| crystal | system | method | remark | most favourable monolayer density in terms of energy per molecule (of 3.64, 4.55 and 5.21) [molecules/nm²] |
|---|---|---|---|---|
| clean Cu(111) | ordered monolayer of the alkyne C8H6 (R-C≡CH → RCC* + ½ H2, R = phenyl) | BEEF-vdW on rev-vdW-DF2 geometries | this kind of calculation missed its lab check | 3.64 |